First-principles data

| Compound | Space group | Case | Functional | Result |
|---|---|---|---|---|
| cubic Cu2 H4 K1 Rb1 | F-43m, no. 216 | - | HSE06+BSE | n at 589 nm including e–h interaction 2.459 |
| BaRuCoO6 | P-31m | - | BEEF-vdW | net spin moment 0.20 μB/atom |
| La2Ni4Al3Si | P-4m2 | - | PBEsol | enthalpy of formation -0.58 eV/atom |
| Pb5STe2Se2 | Imm2 | +1.5% uniaxial strain along [010] | HSE06 | cell length a 4.418 angstrom; lattice parameter b 6.393 angstrom; lattice parameter c 22.14 angstrom; density ρ 7.867 g cm⁻³; ⟨d$_{NN}$⟩ 3.078 angstrom; shortest Pb nearest-neighbour distance 2.985 angstrom |